Simulation summary

cubic ZrV4Mo (F-43m)
functional: DFT-r2SCAN
local magnetic moment on V: 0.04 μB
local magnetic moment on Mo: -0.03 μB

triclinic K2FeNp3O12 (P-1)
functional: r²SCAN+U
local magnetic moment on Fe: 3.95 μB